DFT results

LAK on r2SCAN geometries predicts that ZnSe (F-43m) with Cl replacing 3.12% of the Se atoms (6.9×10²⁰ cm⁻³) (periodic dopants in charge state q = 0, undoped lattice parameters from r2SCAN, w/o SOC) (remark: not checked against measurements) has a no. of mobile electrons per dopant atom of 1.
LAK on r2SCAN geometries predicts that monoclinic β-Ga2O3 (C2/m) with 1.67% of the Ga atoms replaced by P (6.3×10²⁰ cm⁻³) (uncharged dopants in a regular array, each next to 4 oxygen atoms, r2SCAN lattice as before doping, mirror-only site symmetry, SOC ignored) (remark: not checked against measurements) has a no. of mobile electrons per dopant atom of 2.
DFT-r2SCAN gives InGaZnO4 (R3m) with [Y_Zn] = 7.7×10²⁰ cm⁻³ (6.25% of all Zn sites) (layered Ga/Zn ordering, periodically repeated neutral impurities, r2SCAN lattice of the pure host crystal, spin-orbit coupling not included) (remark: not checked against measurements) a no. of mobile electrons per dopant atom of 1.
TASK on r2SCAN geometries gives crystalline InGaZnO4 (R3m) at a substitutional B doping level of 1.4×10²¹/cm³ (Zn-site fraction 11.1%) (host crystal with unmixed Ga and Zn layers at its undoped r2SCAN lattice constants, regularly spaced neutral dopants on sites with mirror symmetry only, without spin-orbit effects) (remark: not checked against measurements; another form is close in energy, and other methods may prefer it) a no. of mobile electrons per dopant atom of 1.
TASK on r2SCAN geometries gives cubic BN (F-43m) with Si on 3.12% of the B sites (2.7×10²¹ cm⁻³) (periodic array of neutral dopants, at the undoped r2SCAN lattice, no spin-orbit coupling) (remark: not checked against measurements) a no. of mobile electrons per dopant atom of 1.
TASK on r2SCAN geometries gives P4̅m2 InAlP2 with Te at 3.4×10²⁰ cm⁻³ on 1.56% of P sites (ordered-alloy model without spin-orbit coupling, periodic arrangement of neutral dopant atoms, undoped bulk r2SCAN cell dimensions) (remark: not checked against measurements) a no. of mobile electrons per dopant atom of 1.
DFT-r2SCAN gives crystalline InGaZnO4 (R3m) at a substitutional Ta doping level of 1.4×10²¹/cm³ (Zn-site fraction 11.1%) (host crystal with unmixed Ga and Zn layers at its undoped r2SCAN lattice constants, regularly spaced neutral dopants on sites with mirror symmetry only, without spin-orbit effects) (remark: not checked against measurements; another form is close in energy, and other methods may prefer it; one dopant per cell can't show mixed charge states) a no. of mobile electrons per dopant atom of 2.